ordered Si0.5Ge0.5 in P3m1, trigonal | GFN1-xTB (tight binding) | lowest optical phonon at the zone centre (negative if imaginary): 49.63 cm⁻¹
SnZnGe2N4 in Cm, monoclinic | PET-MAD-S 1.6 (machine-learned potential) | lowest optical phonon at the zone centre (negative if imaginary): -57.10 cm⁻¹
Li2BaTa2O7 in I4/mmm, tetragonal | MACE-MPA-0+D3(BJ) (machine-learned potential) | lowest optical phonon at the zone centre (negative if imaginary): 69.90 cm⁻¹
YAlN2 in P4/mmm, on the lattice of ScAlN2 | MACE-MPA-0 (machine-learned potential) | lowest optical phonon at the zone centre (negative if imaginary): -304.8 cm⁻¹
ordered AlP0.2As0.8 in I-4, tetragonal, -4.5% (001) biaxial strain, out-of-plane dimension fixed | GFN1-xTB (tight binding) | lowest optical phonon at the zone centre (negative if imaginary): 76.59 cm⁻¹
wurtzite ZnSe, +3% (0001) biaxial strain, out-of-plane dimension fixed | GGA-PBE | lowest optical phonon at the zone centre (negative if imaginary): 54.83 cm⁻¹
ordered Mg0.5Zn0.5S0.5Se0.5 in P3m1, trigonal | PBE+D3(BJ) | lowest optical phonon at the zone centre (negative if imaginary): 64.56 cm⁻¹
rocksalt LaAs in Fm-3m, cubic, (001) biaxial strain, ε = -1.2% | GGA-PBE | lowest optical phonon at the zone centre (negative if imaginary): 111.2 cm⁻¹
WSiC2 in Cm, monoclinic | SevenNet-0 (machine-learned potential) | lowest optical phonon at the zone centre (negative if imaginary): 73.53 cm⁻¹
BaPbTi2O6 in Amm2 | GGA-PBE | lowest optical phonon at the zone centre (negative if imaginary): 36.79 cm⁻¹ | mean electronic relative permittivity: 6.206 | long-wavelength refractive index (mean over directions): 2.491
4H-Cu in P63/mmc, hexagonal | r²SCAN | lowest optical phonon at the zone centre (negative if imaginary): 77.48 cm⁻¹
TaS2, sheet | WC | lowest optical phonon at the zone centre (negative if imaginary): 211.5 cm⁻¹
Mg3Sb2P4 in P-43m, cubic, (001) biaxial strain, ε = +3.6% | GGA-PBEsol | lowest optical phonon at the zone centre (negative if imaginary): 68.26 cm⁻¹
ordered In0.25Ga0.75Se in P3m1, trigonal | r2SCAN+D3(BJ) | lowest optical phonon at the zone centre (negative if imaginary): 18.37 cm⁻¹
ordered Mg0.5Zn0.5ZrO3 in Cm, monoclinic | MACE-MPA-0 (machine-learned potential) | lowest optical phonon at the zone centre (negative if imaginary): 57.46 cm⁻¹
B1 SiC, +3.6% strain applied along the [111] axis | GFN1-xTB (tight binding) | lowest optical phonon at the zone centre (negative if imaginary): 207.0 cm⁻¹
ZnSn3O4 in I4mm, tetragonal, +2% strain applied along the [001] axis | PBE+D3(BJ) | lowest optical phonon at the zone centre (negative if imaginary): 80.81 cm⁻¹ | mean electronic relative permittivity: 7.216 | long-wavelength refractive index (mean over directions): 2.686
TeSe in P3221, trigonal | DFT-LDA | lowest optical phonon at the zone centre (negative if imaginary): 41.07 cm⁻¹
CuAlTe2 in P3m1, trigonal | PET-OMAD-S (machine-learned potential) | lowest optical phonon at the zone centre (negative if imaginary): 35.28 cm⁻¹
ScZnTlC2 in P-4m2, tetragonal | MACE-MPA-0 (machine-learned potential) | lowest optical phonon at the zone centre (negative if imaginary): -58.82 cm⁻¹
ordered AlSe0.5S0.5 in P-6m2, hexagonal, (0001) biaxial strain, ε = -3.6% | PBE+D3(BJ) | lowest optical phonon at the zone centre (negative if imaginary): 25.78 cm⁻¹ | mean electronic relative permittivity: 6.802
Cd2STe in P3m1, +0.75% biaxial strain in the (0001) plane | Stillinger-Weber (force field) | lowest optical phonon at the zone centre (negative if imaginary): 71.96 cm⁻¹
ordered Rb0.5K0.5Cl in P4/mmm, tetragonal, +0.5% strain applied along the [100] axis | GGA-PBE | lowest optical phonon at the zone centre (negative if imaginary): 49.54 cm⁻¹ | mean electronic relative permittivity: 2.276 | long-wavelength refractive index (mean over directions): 1.509
InBPAs in R3m, rhombohedral | PET-MAD-S 1.6 (machine-learned potential) | lowest optical phonon at the zone centre (negative if imaginary): 44.01 cm⁻¹
hexagonal delafossite CuScO2 | GGA-PBE | lowest optical phonon at the zone centre (negative if imaginary): 52.88 cm⁻¹ | mean electronic relative permittivity: 5.860 | long-wavelength refractive index (mean over directions): 2.421 | birefringence (extraordinary less ordinary index): -0.154
hcp Co in P63/mmc, at 15 GPa | GGA-PBEsol | lowest optical phonon at the zone centre (negative if imaginary): 179.8 cm⁻¹
ordered Nb0.5Ta0.5Mo in Fm-3m, cubic | GGA-PBEsol | lowest optical phonon at the zone centre (negative if imaginary): 190.5 cm⁻¹
GaAl3As4 in Amm2, -2.4% biaxial strain in the (100) plane | GGA-PBEsol | lowest optical phonon at the zone centre (negative if imaginary): 56.00 cm⁻¹
SnSi2Ge3 in C222, orthorhombic | PET-OMat-S (machine-learned potential) | lowest optical phonon at the zone centre (negative if imaginary): 60.65 cm⁻¹
Fe3Co3Ga2 in R-3m, rhombohedral | SevenNet-l3i5 (machine-learned potential) (remark: not the ground state) | lowest optical phonon at the zone centre (negative if imaginary): 81.69 cm⁻¹
Sb2Te3 in R-3m, rhombohedral | PBE+D3 | lowest optical phonon at the zone centre (negative if imaginary): 54.33 cm⁻¹
ordered K0.5Na0.5ZnF3 in Fm-3m, cubic, at 12 GPa | PET-OMAD-S (machine-learned potential) | lowest optical phonon at the zone centre (negative if imaginary): -145.8 cm⁻¹